Ru(acac)2(CO)2 adsorbed on Ru(0001) precovered with 12.6 Si per nm², 1.59 nm² cell, acac: acetylacetonate / rev-vdW-DF2 (remark: the surface itself rearranges; an adsorbed state may be short-lived; the layer has a lower arrangement that the search missed; the search may have missed a lower arrangement of the layer) / adsorbate net charge from Bader charge analysis: -1.49 e / ΔWF on adsorption: -0.29 eV
Ir(cyclo[C(CHCH3)CHCHCHCH])(cod) adsorbed on Ir(211), cod: 1,5-cyclooctadiene / rev-vdW-DF2 (remark: an adsorbate's ring lies on the surface, and has nearly left its metal) / adsorbate net charge from Bader charge analysis: -0.35 e